## In dangling bond (backed by two As and two O) with added H near the interface of Al2O3 on In-terminated InAs(001), interface 1 (cation-terminated upper (001) face of InAs under Al2O3), 1.0 Å into InAs
r2SCAN results
remark: one site in one model; this method missed its lab check
In-H bond distance, charge state 0: 1.806 Å
In-H stretch harmonic vibrational frequency in the 0 charge state: 1566 1/cm
In-H stretching-mode wavenumber including anharmonicity, charge state 0: 1530 1/cm
harmonic ω(In-D) at charge state 0: 1112 1/cm
anharmonic In-D LVM wavenumber, q = 0: 1094 1/cm